First-principles data

At the HSE06 hybrid DFT level, SrAuPtSi2 in I-4m2 (on the lattice of SrAuCuSi2) shows a density of electronic states g(E) within roughly 0.2 eV on either side of the Fermi level of 0.376 states/eV per atom. According to rev-vdW-DF2, intermetallic Cu6InSn in Fm-3m has a density of electronic states g(E) within roughly 0.2 eV on either side of the Fermi level of 0.284 states/eV per atom. At the r2SCAN meta-GGA level, intermetallic La2Ni2Sn in Immm (on the lattice of La2Pd2Sn) shows a density of electronic states g(E) within roughly 0.2 eV on either side of the Fermi level of 0.494 states/eV per atom, a Drude plasma energy ħω_p averaged over directions of 2.520 eV and an orientationally averaged ρλ figure of merit of 33.88 10⁻¹⁶ Ω m². At the r2SCAN+D3(BJ)-ATM level, the hafnium titanium telluride Hf2TiTe6 in P-3m1 (+1% biaxial strain in the (0001) plane) shows a density of electronic states g(E) within roughly 0.2 eV on either side of the Fermi level of 0.273 states/eV per atom, a ΔE vs. the undeformed cell of 1.891 meV/atom and an average in-plane normal stress (+ tensile, − compressive) of 0.918 GPa. At the SCAN level, monteponite (CdO) (-1.2% biaxial strain in the (001) plane) shows a density of electronic states g(E) within roughly 0.2 eV on either side of the Fermi level of 0.048 states/eV per atom, a ΔE vs. the undeformed cell of 2.704 meV/atom and an average in-plane normal stress (+ tensile, − compressive) of -2.843 GPa. At the HSE06 hybrid DFT level, the hafnium titanium germanide HfTi3Ge2 in I4mm shows a density of electronic states g(E) within roughly 0.2 eV on either side of the Fermi level of 0.720 states/eV per atom. According to GGA-PBEsol, the magnesium copper arsenide MgCuAs in P63/mmc has a density of electronic states g(E) within roughly 0.2 eV on either side of the Fermi level of 0.090 states/eV per atom, a shear modulus (VRH average) of 22.61 GPa, an E_Hill of 61.87 GPa, a single-crystal elastic constant C11 of 166.4 GPa, a single-crystal elastic constant C12 of 105.5 GPa and a single-crystal elastic constant C13 of 36.77 GPa. At the AM05 level, SnV3CGe3 in P3m1 (on the lattice of SnSi3CGe3) shows a density of electronic states g(E) within roughly 0.2 eV on either side of the Fermi level of 1.039 states/eV per atom, a spin polarization near EF of 29.67 % and a highest spin moment of any atom of 1.128 Bohr magnetons. At the BEEF-vdW level, the rubidium technetium fluoride RbTcF6 in Fm-3m (+3% biaxial strain in the (110) plane, other dimensions held) (remark: doubtful: the average over energy may be far from the value at the Fermi level itself, and can even change the other way) shows a density of electronic states g(E) within roughly 0.2 eV on either side of the Fermi level of 2.082 states/eV per atom. According to AM05, MgAl in P4/mmm has a density of electronic states g(E) within roughly 0.2 eV on either side of the Fermi level of 0.405 states/eV per atom and an average Fermi velocity of 11.68 10⁵ m/s. According to HSEsol, Zr3NbGa2C2 in P3m1 (on the lattice of Zr3NbAl2C2) has a density of electronic states g(E) within roughly 0.2 eV on either side of the Fermi level of 0.248 states/eV per atom. According to LAK, Si4GePt3 in R3 has a density of electronic states g(E) within roughly 0.2 eV on either side of the Fermi level of 0.221 states/eV per atom. According to r2SCAN+D3(BJ)-ATM, intermetallic WPt2 in Immm (+1% biaxial strain in the (001) plane) has a density of electronic states g(E) within roughly 0.2 eV on either side of the Fermi level of 0.538 states/eV per atom, an average Fermi velocity of 5.778 10⁵ m/s, a ΔE vs. the undeformed cell of 5.762 meV/atom and an average in-plane normal stress (+ tensile, − compressive) of 6.004 GPa. At the r2SCAN meta-GGA level, intermetallic Ba2AuCu in R3m shows a density of electronic states g(E) within roughly 0.2 eV on either side of the Fermi level of 0.644 states/eV per atom and an average Fermi velocity of 3.573 10⁵ m/s. According to vdW-DF3-opt1, intermetallic Ti4MoPd in P4/mmm has a density of electronic states g(E) within roughly 0.2 eV on either side of the Fermi level of 1.286 states/eV per atom. At the DFT-LDA level, the niobium tungsten selenide NbWSe4 in Cm shows a density of electronic states g(E) within roughly 0.2 eV on either side of the Fermi level of 0.403 states/eV per atom. At the DFT-LDA level, intermetallic Mn2FeAl3 in P4/mmm shows a density of electronic states g(E) within roughly 0.2 eV on either side of the Fermi level of 0.816 states/eV per atom, a spin polarization near EF of -44.86 % and a highest spin moment of any atom of 1.918 Bohr magnetons. At the r2SCAN+D3(BJ) level, the lead phosphide PbP in P-3m1 shows a density of electronic states g(E) within roughly 0.2 eV on either side of the Fermi level of 0.527 states/eV per atom and an average Fermi velocity of 7.764 10⁵ m/s. At the rVV10 level, HfZrS3Te in P3m1 shows a density of electronic states g(E) within roughly 0.2 eV on either side of the Fermi level of 0.247 states/eV per atom, a shear modulus (VRH average) of 21.82 GPa, an E_Hill of 54.45 GPa, a single-crystal elastic constant C11 of 110.0 GPa, a single-crystal elastic constant C12 of 24.11 GPa and a single-crystal elastic constant C13 of 11.97 GPa. At the GGA-PBEsol level, NaCoF6 in R-3 (on the lattice of NaIrF6) (remark: doubtful: it relaxed to a cell whose proportions differ from the given one's by over 8%) shows a density of electronic states g(E) within roughly 0.2 eV on either side of the Fermi level of 0.977 states/eV per atom and a spin polarization near EF of -100 %. According to mBEEF, Ta2WRu2 in I4mm has a density of electronic states g(E) within roughly 0.2 eV on either side of the Fermi level of 1.314 states/eV per atom. At the r2SCAN meta-GGA level, intermetallic ZrTi3Cu4 in P4mm (on the lattice of ZrTi3Au4) shows a density of electronic states g(E) within roughly 0.2 eV on either side of the Fermi level of 0.658 states/eV per atom. According to BEEF-vdW, the iron iridium silicide FeIrSi8 in Cmmm has a density of electronic states g(E) within roughly 0.2 eV on either side of the Fermi level of 0.301 states/eV per atom. At the HISS level, Hf2RhAu in P4/mmm (on the lattice of Hf2RhZn) shows a density of electronic states g(E) within roughly 0.2 eV on either side of the Fermi level of 0.645 states/eV per atom and an average Fermi velocity of 6.121 10⁵ m/s.